{"compound": "amorphous gallium zinc oxide with an atomic Ga:Zn ratio of 1:5", "system": "O atom (neighbours Ga at 1.87 Å (which has 3 O), Zn at 2.04 Å (4 O), Zn at 2.04 Å (4 O), Zn at 2.14 Å (4 O); 3.43 Å from the defect) at an O vacancy (charge +1; the missing O was bonded to 1 Ga and 3 Zn; nearest metals Ga at 1.7 Å, Zn at 1.8 Å, Zn at 2.8 Å, Zn at 2.8 Å and Zn at 3.1 Å)", "method": "r2SCAN", "remark": "not checked against measurements; a learned potential made the glass; this form is never the stable one in HSE06", "isotropic ¹⁷O hyperfine constant a_iso [MHz]": -36.2, "smallest-magnitude principal value of the ¹⁷O hyperfine tensor [MHz]": -25.9, "¹⁷O hyperfine tensor eigenvalue of second-largest magnitude [MHz]": -26.0, "principal value of A(¹⁷O) with the largest magnitude [MHz]": -56.7}